[r²SCAN, intrinsic part, bands filled at 300 K] Zr2NiAl3 [R-3m] (remark: without its moments): spin Hall conductivity in r2SCAN with the spin along its own flow = 112 ħ/e S/cm, spin Hall conductivity in r2SCAN = 17 ħ/e S/cm